First-principles data

When ScTi6Sn4 in R-3m is calculated with DFT-r2SCAN, the states at the Fermi level is 0.70 per eV per atom.
We ran r²SCAN+rVV10 on SiAs in Cmc21 and found that its mean Bader charge (Si) is 0.83 e and its mean Bader charge (As) is -0.83 e.
We ran r²SCAN+U on CaF8Li2Np in C2 and found that its site moments (Np) is 2.62 μB.
We ran r²SCAN+rVV10 shifted to the HSE06 gap on C7H10N6O8 in C2/c and found that its refractive index at 589 nm (at 15° from c) is 1.49, its refractive index at 589 nm (along b) is 1.78 and its refractive index at 589 nm (at 32° from a) is 1.82.
We ran DFT-r2SCAN on SrZnAl2 in Cmcm and found that its bulk modulus is 48 GPa.
We ran DFT-r2SCAN on USbS in P4/nmm and found that its absorption of a small sphere in water (400 to 700 nm) is 20 μm²/μm³ and its absorption of a small sphere in water (700 to 1350 nm) is 5.4 μm²/μm³.
When C28H18Eu2N4O16S2 in P-1 is calculated with r²SCAN+rVV10, the site moments (Eu) is 6.03 μB.
When beta-BaO14P4V2 is calculated with r²SCAN+U, the elastic constant (C44) is 38.4 GPa, the elastic constant (C55) is 35.3 GPa, the elastic constant (C66) is 42.5 GPa, the elastic constant (C14) is 1.8 GPa, the elastic constant (C15) is 9.4 GPa and the elastic constant (C16) is 7.9 GPa.
We ran DFT-r2SCAN on SrCaPd2P2 in P-3m1 and found that its resistivity times mean free path along worst axis is 99.0 ×10⁻¹⁶ Ω m².
When Al2Ce3I2 in C2/m is calculated with r²SCAN+rVV10, the net moment is 0.65 μB/atom.
When NaNbAs2O7 in P1 is calculated with DFT-r2SCAN, the volume is 13.8 Å³/atom.
We ran r²SCAN+rVV10 on CsCuP2Rb4 in P63/mmc and found that its hole mass (in the ab plane) is 3.4 m_e and its hole mass (along c) is 2.4 m_e.